- amorphous indium gallium oxide with an atomic In:Ga ratio of 1:5, Ga atom (neighbours O at 1.89, 1.93, 1.93 and 2.14 Å; H at 1.65 Å; nearest metal Ga at 2.89 Å; 1.65 Å from the defect) at an O vacancy holding one H (charge +1; as H on metal; the missing O was bonded to 1 In and 2 Ga; nearest metals Ga at 2.0 Å, In at 2.1 Å, Ga at 3.0 Å, Ga at 3.1 Å and Ga at 3.6 Å): r²SCAN (remark: such values missed their lab check; a learned potential made the glass; the sign means little, as η is near 1) ⁷¹Ga quadrupole coupling constant (C_Q) 19.0 MHz, EFG asymmetry parameter η 0.85
- amorphous In-Ga-Zn-O (In:Ga:Zn = 5:1:6), Ga atom (bonded to 4 O; 2.67 Å from the defect) at interstitial H (charge +1; as a hydroxyl; nearest metals Zn at 2.4 Å, Zn at 2.4 Å, In at 2.6 Å, Ga at 2.7 Å and In at 2.9 Å): LAK on r²SCAN geometries (remark: such values missed their lab check; a learned potential made the glass) ⁷¹Ga quadrupole coupling constant (C_Q) 7.7 MHz
- amorphous gallium zinc oxide with an atomic Ga:Zn ratio of 2:1, Ga atom (bonded to 5 O; 3.73 Å from the defect) at interstitial H (charge -1; as H on metal; nearest metals Ga at 1.6 Å, Ga at 2.5 Å, Zn at 2.6 Å, Ga at 2.9 Å and Ga at 3.1 Å): HSE06 on r²SCAN geometries (remark: such values missed their lab check; a learned potential made the glass; usually not the lowest form at this charge) ⁷¹Ga quadrupole coupling constant (C_Q) -16.3 MHz
- amorphous In-Ga-Zn oxide (In:Ga:Zn = 3:2:1), Ga atom (bonded to 4 O; 2.38 Å from the defect) at interstitial H (charge -1; as H on metal; nearest metals Ga at 1.7 Å, Zn at 1.7 Å, Ga at 2.4 Å, In at 2.9 Å and In at 2.9 Å): HSE06 on r²SCAN geometries (remark: such values missed their lab check; a learned potential made the glass; usually not the lowest form at this charge) ⁷¹Ga quadrupole coupling constant (C_Q) 20.0 MHz
- amorphous In-Ga-Zn-O (In:Ga:Zn = 2:3:1), Ga atom (bonded to 4 O at 1.82 to 1.89 Å), defect-free, quenched sample 3: HSE06 on r²SCAN geometries (remark: such values missed their lab check; a learned potential made the glass) ⁷¹Ga quadrupole coupling constant (C_Q) 17.2 MHz
- am-Ga2O3, Ga atom (bonded to 4 O; 2.75 Å from the defect) at an O vacancy (charge +2; the missing O was bonded to 3 Ga; nearest metals Ga at 1.9 Å, Ga at 2.4 Å, Ga at 2.7 Å, Ga at 3.0 Å and Ga at 3.2 Å): LAK on r²SCAN geometries (remark: such values missed their lab check; a learned potential made the glass) ⁷¹Ga quadrupole coupling constant (C_Q) -9.4 MHz
- amorphous Ga-Zn oxide (Ga:Zn = 5:1), Ga atom (bonded to 4 O; 3.37 Å from the defect) at an O vacancy (charge +2; the missing O was bonded to 3 Ga; nearest metals Ga at 1.9 Å, Ga at 2.6 Å, Ga at 2.8 Å, Ga at 3.0 Å and Ga at 3.0 Å): LAK on r²SCAN geometries (remark: such values missed their lab check; a learned potential made the glass; includes a lasting rearrangement of the glass) ⁷¹Ga quadrupole coupling constant (C_Q) -14.2 MHz
- amorphous gallium zinc oxide with an atomic Ga:Zn ratio of 1:1, Ga atom (bonded to 4 O; 3.80 Å from the defect) at interstitial H (charge +1; as a hydroxyl; nearest metals Zn at 2.3 Å, Zn at 2.4 Å, Zn at 2.4 Å, Zn at 2.6 Å and Ga at 3.6 Å): r²SCAN (remark: such values missed their lab check; a learned potential made the glass; the sign means little, as η is near 1) ⁷¹Ga quadrupole coupling constant (C_Q) 12.9 MHz, EFG asymmetry parameter η 0.96
- amorphous In-Ga-Zn oxide (In:Ga:Zn = 2:1:2), Ga atom (bonded to 4 O; 3.69 Å from the defect) at an O vacancy with one H 3.2 Å away (charge -1; as H on metal; the missing O was bonded to 1 In, 1 Ga and 2 Zn; the metals nearest to the vacant site are Ga at 1.5 Å, In at 1.9 Å, Zn at 2.2 Å, In at 3.0 Å and In at 3.6 Å): LAK on r²SCAN geometries (remark: such values missed their lab check; a learned potential made the glass; metals trap two of the electrons, and in HSE06 such forms are almost never as stable as charge +1) ⁷¹Ga quadrupole coupling constant (C_Q) 12.5 MHz
- amorphous In-Ga oxide (In:Ga = 1:1), Ga atom (bonded to 4 O at 1.81 to 1.87 Å), defect-free, quenched sample 7: HSE06 on r²SCAN geometries (remark: such values missed their lab check; a learned potential made the glass) ⁷¹Ga quadrupole coupling constant (C_Q) 18.2 MHz
- amorphous In-Ga-Zn-O (In:Ga:Zn = 1:2:1), Ga atom (bonded to 6 O; 3.96 Å from the defect) at an O vacancy holding one H (charge +1; as H on metal; the missing O was bonded to 2 Ga and 1 Zn; nearest metals Ga at 1.7 Å, Zn at 2.2 Å, Ga at 2.9 Å, Ga at 3.0 Å and Zn at 3.3 Å): LAK on r²SCAN geometries (remark: such values missed their lab check; a learned potential made the glass; includes a lasting rearrangement of the glass) ⁷¹Ga quadrupole coupling constant (C_Q) 12.4 MHz
- amorphous indium gallium oxide with an atomic In:Ga ratio of 2:1, Ga atom (bonded to 4 O at 1.82 to 1.93 Å), defect-free, quenched sample 4: HSE06 on r²SCAN geometries (remark: such values missed their lab check; a learned potential made the glass) ⁷¹Ga quadrupole coupling constant (C_Q) -18.8 MHz
- low-density non-crystalline InGaZnO4 (mass density 5.24 g/cm³), Ga atom (bonded to 4 O; 2.85 Å from the defect) at an O vacancy with one H 2.8 Å away (charge -1; as H on metal; the missing O was bonded to 2 Ga and 2 Zn; the metals nearest to the vacant site are Ga at 1.5 Å, Ga at 1.6 Å, Zn at 2.5 Å, Zn at 2.8 Å and Ga at 3.6 Å): r²SCAN (remark: such values missed their lab check; a learned potential made the glass; metals trap two of the electrons, and in HSE06 such forms are almost never as stable as charge +1; the sign means little, as η is near 1) ⁷¹Ga quadrupole coupling constant (C_Q) 15.9 MHz, EFG asymmetry parameter η 0.96
- amorphous indium gallium oxide with an atomic In:Ga ratio of 1:2, Ga atom (bonded to 5 O; 3.39 Å from the defect) at an O vacancy (charge 0; the missing O was bonded to 2 In and 1 Ga; nearest metals Ga at 1.5 Å, In at 1.8 Å, In at 2.3 Å, Ga at 3.4 Å and Ga at 3.4 Å): LAK on r²SCAN geometries (remark: such values missed their lab check; a learned potential made the glass) ⁷¹Ga quadrupole coupling constant (C_Q) 22.7 MHz
- amorphous gallium zinc oxide with an atomic Ga:Zn ratio of 1:2, Ga atom (bonded to 4 O; 3.34 Å from the defect) at an O vacancy (charge +2; the missing O was bonded to 1 Ga and 2 Zn; nearest metals Zn at 2.1 Å, Zn at 2.1 Å, Ga at 2.5 Å, Zn at 2.9 Å and Zn at 3.3 Å): r²SCAN (remark: such values missed their lab check; a learned potential made the glass; includes a lasting rearrangement of the glass) ⁷¹Ga quadrupole coupling constant (C_Q) 8.1 MHz, EFG asymmetry parameter η 0.24
- amorphous In-Ga-Zn-O (In:Ga:Zn = 1:4:1), Ga atom (bonded to 4 O at 1.83 to 1.92 Å), defect-free, quenched sample 3: r²SCAN (remark: such values missed their lab check; a learned potential made the glass) ⁷¹Ga quadrupole coupling constant (C_Q) 13.2 MHz, EFG asymmetry parameter η 0.88
- amorphous In-Ga-Zn oxide (In:Ga:Zn = 3:1:1), Ga atom (bonded to 4 O; 3.53 Å from the defect) at an O vacancy (charge +2; the missing O was bonded to 4 In; nearest metals In at 2.2 Å, In at 2.5 Å, In at 2.6 Å, In at 2.7 Å and In at 3.1 Å): HSE06 on r²SCAN geometries (remark: such values missed their lab check; a learned potential made the glass; the sign means little, as η is near 1) ⁷¹Ga quadrupole coupling constant (C_Q) -15.7 MHz
- amorphous In-Ga-Zn oxide (In:Ga:Zn = 10:1:1), Ga atom (bonded to 5 O at 1.81 to 2.07 Å), defect-free, quenched sample 5: r²SCAN (remark: such values missed their lab check; a learned potential made the glass) ⁷¹Ga quadrupole coupling constant (C_Q) -17.0 MHz, EFG asymmetry parameter η 0.84
- amorphous In-Ga-Zn oxide (In:Ga:Zn = 1:1:2), Ga atom (bonded to 4 O at 1.82 to 1.87 Å), defect-free, quenched sample 8: HSE06 on r²SCAN geometries (remark: such values missed their lab check; a learned potential made the glass) ⁷¹Ga quadrupole coupling constant (C_Q) -14.5 MHz
- amorphous In-Ga-Zn oxide (In:Ga:Zn = 2:1:3), Ga atom (bonded to 4 O; 2.48 Å from the defect) at interstitial H (charge -1; as H on metal; nearest metals Zn at 1.6 Å, Zn at 1.7 Å, Ga at 2.5 Å, Zn at 2.5 Å and Ga at 3.0 Å): HSE06 on r²SCAN geometries (remark: such values missed their lab check; a learned potential made the glass; usually not the lowest form at this charge) ⁷¹Ga quadrupole coupling constant (C_Q) 16.3 MHz
- amorphous indium gallium oxide with an atomic In:Ga ratio of 3:1, Ga atom (bonded to 4 O; 3.67 Å from the defect) at an O vacancy (charge +2; the missing O was bonded to 3 In and 1 Ga; nearest metals In at 2.1 Å, Ga at 2.4 Å, In at 2.5 Å, In at 2.7 Å and Ga at 3.3 Å): HSE06 on r²SCAN geometries (remark: such values missed their lab check; a learned potential made the glass) ⁷¹Ga quadrupole coupling constant (C_Q) -24.7 MHz
- amorphous In-Ga-Zn-O (In:Ga:Zn = 1:3:2), Ga atom (neighbours O at 1.82, 1.82, 1.83 and 1.84 Å; nearest metal Ga at 2.81 Å; 2.44 Å from the defect) at interstitial H (charge +1; as a hydroxyl; nearest metals Ga at 2.4 Å, Zn at 2.6 Å, Ga at 2.7 Å, Ga at 2.9 Å and Zn at 3.0 Å): LAK on r²SCAN geometries (remark: such values missed their lab check; a learned potential made the glass) ⁷¹Ga quadrupole coupling constant (C_Q) -11.9 MHz, EFG asymmetry parameter η 0.35